With r2SCAN+rVV10, we obtain for InSb₂S₄I [C2/m] a static k value of 50.1. Calculations on Cs2WOF6 [Cc] with HSE yield an average volume per atom of 20.7 Å^3/atom. Calculations on La₆Ni₆P₁₆S [I4̄3m] with r²SCAN yield a net magnetic moment μ of 0.00 μB per atom. With HSEsol, we obtain for In₄SnS₄ [Pa3̄] an average volume per atom of 26.3 Å^3/atom. With HSE, we obtain for Os2GeP2S [Pm] a calculated energy band gap of 1.19 eV. With HSE, we obtain for MgBr2 [P42/mnm] an E_form of -1.59 eV atom⁻¹. In experiments on MgBr2 (CdI2 type, P-3m1), the formation enthalpy is -524 kJ/mol. With r²SCAN, we obtain for NaGeB₃ [Pnnm] a bulk modulus of 100 GPa. Calculations on LaAcO2Te [P3m1] with DD-r2SCANH with spin-orbit coupling yield a calculated energy band gap of 2.17 eV. With r2SCAN+rVV10, we obtain for HfTaWSb [Cmcm] an average volume per atom of 19.0 Å^3/atom. Calculations on antifluorite Mg₂Ge [Fm3̄m] with r²SCAN yield a lattice thermal conductivity along the most conductive direction at room temperature (BTE, r2SCAN) of 10.12 W/(m·K). Calculations on calcite-type AlBO₃ with r²SCAN yield an electron–phonon contribution to dE_g/dT near 300 K (r2SCAN phonons, no thermal expansion) of -0.431 meV/K. With r²SCAN, we obtain for the (111) YThB₅ surface [Pc] a specific surface energy of 1.54 J/m². Calculations on ordered Ba₀.₅Sr₀.₅ThV₂O₆ [Pm] with r2SCAN+U yield a largest atomic magnetic moment of 1.49 Bohr magnetons, a spontaneous magnetization of 0.00 T and a ferromagnetic stabilization energy relative to the lowest competing magnetic order of -15 meV per magnetic atom. With r²SCAN, we obtain for Be3Ge2O7 [P21] a bulk modulus of 109 GPa. With r²SCAN, we obtain for Y4Al4O11 [P1] a volumetric mass density of 5.23 g/cm3, a ΔE vs. competing phases of 82 meV per atom and a cohesive energy of the solid of 6.72 eV atom⁻¹. With r2SCAN+rVV10, we obtain for Cs₂HgCd₄SnSe₈ [C2/c] an average volume per atom of 32.0 Å^3/atom.